Calculated properties

heavily Pb-doped 4H-SiC (P6_3mc) with 2.78% substitution on the C sublattice (1.3×10²¹ cm⁻³), uncharged dopants in a regular array, each on a hexagonal site next to 4 silicon atoms, r2SCAN lattice as before doping, 3m symmetry at the dopant, SOC ignored by DFT (r2SCAN) (remark: not checked against measurements; another form is close in energy, and other methods may prefer it) => calculated centroid of the lowest in-gap impurity band above the VBM 0.71 eV, calculated lowest in-gap impurity band, lower edge relative to the valence band maximum 0.50 eV, calculated top of the lowest impurity-derived gap band above E<sub>v</sub> 0.78 eV, occupancy of the lowest-energy impurity band lying in the gap 100 %, Pb site-projected fraction of the lowest impurity band in the gap 33 %, fraction on the neighbours of Pb of the lowest impurity band in the gap 23 %